DFT results

At the WC level, Mg4LaZn (P4/mmm, tetragonal) shows a formation energy per atom of -0.04 eV per atom.
At the LDA level, Zr4Si4SeS3 (I4mm, tetragonal) shows a formation energy per atom of -1.35 eV per atom.
At the optB86b-vdW level, Mg6AuGa (I4/mmm, tetragonal) shows a formation energy per atom of -0.19 eV per atom.
According to MACE-MPA-0+D3(BJ) (machine-learned potential), Ag2HgSnS2Te2 (Fmm2, orthorhombic) has a formation energy per atom of -0.16 eV per atom.
At the r2SCAN+SOC level, AlLa2Y (I-4m2) shows a formation energy per atom of -0.16 eV per atom.
According to PBEsol, Li2BaZrO4 (I-42m, tetragonal) has a formation energy per atom of -2.70 eV per atom.
At the mBEEF level, Sc2In3YN6 (C2/m, monoclinic) (remark: doubtful: it includes the strain energy of another functional's geometry) shows a formation energy per atom of -0.89 eV per atom.
At the vdW-DF2 level, LaY2LuO6 (P3m1, trigonal) shows a formation energy per atom of -3.85 eV per atom.
According to HSE06, BaMg2As2 (Fddd) (remark: doubtful: it includes the strain energy of another functional's geometry) has a formation energy per atom of -1.05 eV per atom.
At the PBEsol level, Rh4Ga3Ge (P4/mmm, tetragonal) shows a formation energy per atom of -0.62 eV per atom.
At the r²SCAN level, PbLaS2F (P4/nmm, tetragonal) shows a formation energy per atom of -2.06 eV per atom.
At the r2SCAN+D3(BJ)-ATM level, CdHfZn4 (P6/mmm, hexagonal) shows a formation energy per atom of -0.17 eV per atom.
At the PBEsol+D4 level, AlB4P5 (R3m, rhombohedral) shows a formation energy per atom of -0.30 eV per atom.
According to PET-OMat-S (machine-learned potential), TiMo2Ga9 (Fmmm, orthorhombic) has a formation energy per atom of -0.17 eV per atom.
According to r2SCAN+D3(BJ), HgIn2TeSe3 (Cm, monoclinic) has a formation energy per atom of -0.52 eV per atom.
According to HSE06, A15 Mo3Ir (remark: doubtful: it includes the strain energy of another functional's geometry) has a formation energy per atom of -0.06 eV per atom.
At the r2SCAN+D3(BJ) level, Cs2NaAsBr5Cl (I4mm) (remark: doubtful: it includes the strain energy of another functional's geometry) shows a formation energy per atom of -1.61 eV per atom.
According to r²SCAN, Ni3S (Cmcm) has a formation energy per atom of -0.16 eV per atom.
According to MS-PBEl, Nb2Ga (I4/mmm, tetragonal) has a formation energy per atom of -0.24 eV per atom.
At the r²SCAN level, Sr2CaAu3Si6 (C2/m) shows a formation energy per atom of -0.34 eV per atom.
At the PET-OMat-S+D3(BJ) (machine-learned potential) level, CdHg2Zn3Se6 (Pmm2, orthorhombic) shows a formation energy per atom of -0.45 eV per atom.
At the r2SCAN+rVV10 level, Rh2Ni (Immm, orthorhombic) (remark: doubtful: it includes the strain energy of another functional's geometry) shows a formation energy per atom of 0.05 eV per atom.
According to r²SCAN, Sc2AsSe (P4/mmm) has a formation energy per atom of -1.77 eV per atom.
At the HSE06 level, Be2Zn4Se2TeS3 (Cm, monoclinic) shows a formation energy per atom of -0.85 eV per atom.